Computed values

formula & symmetry & system & theory & remark & result \\
\hline
orthorhombic arsenic & - & P = 1 GPa & r²SCAN+rVV10 & doubtful: it relaxed to a cell whose proportions differ from the given one's by over 8% & min. optical phonon freq. at Γ (imag. as negative) 46.40 cm⁻¹ \\
Ru2NiCu3 & P-3m1 & - & PBE & - & magnetization M 0.12 μ_B/atom \\
orthorhombic ZnGeN2 & Pna21 & +2% biaxial strain in the (001) plane & PBE & - & longest Zn bond length in the first coordination shell 2.111 angstrom; strain along the (001) plane normal -0.905 % \\
cubic AlCuCo & F-43m & under biaxial strain of +1% in the (111) plane & PW91 & - & magnetization M 0.29 μ_B/atom \\
hexagonal InGaO3 & P63/mmc & -1.5% biaxial strain in the (11-20) plane & LDA & - & total energy per atom referenced to zero strain 4.715 meV per atom; mean in-plane stress σ$_{∥}$ (positive = tensile) -4.181 GPa \\
orthorhombic antimony selenoiodide & Pnma & uniaxial ε_[100] = +1%, ε$_{⊥}$ = 0 & PBE+D3(BJ) & - & nearest-neighbor distance averaged over all atoms 2.818 angstrom; distance from iodine to the closest atom in its first coordination shell 3.151 angstrom; longest I bond length in the first coordination shell 3.151 angstrom \\
monoclinic ZrEuC$_{4}$ & C2/m & - & SevenNet-0 (machine-learned potential) & doubtful: it relaxed to a cell whose proportions differ from the given one's by over 8% & incompressibility 104 GPa \\
trigonal NiIrRu$_{2}$ & P3m1 & - & PBE & - & min. optical phonon freq. at Γ (imag. as negative) 104.4 cm⁻¹ \\
TiVO4 & Pc & -0.75% uniaxial strain along [010] & PBEsol & - & magnetization M 0.17 μ_B/atom \\
tetragonal magnesium germanium arsenide & I-42d & - & r2SCAN & - & elastic stiffness coefficient c$_{33}$ 74.75 GPa; elastic stiffness coefficient c$_{44}$ 42.08 GPa; Hill-averaged Poisson ratio 0.289; aggregate compressional wave velocity V$_{P}$ 4.892 km s⁻¹; isotropic aggregate V$_{S}$ 2.663 km s⁻¹; elastic Debye temperature θ$_{D}$ 303.9 K \\
Ca2AuN & Fm-3m & at 5 GPa & LAK & - & m$_{e}$* 0.18 m_0 \\
SnWO5 & Pm & - & LAK & doubtful & directionally averaged hole effective mass (harmonic mean) 2.198 m_0 \\